Calculated properties

compound, space group, method, avg. distance from Sb to its 5 NNs [Å]
monoclinic MgSbTe2Br, C2/m, hybrid DFT (HSE06), 3.057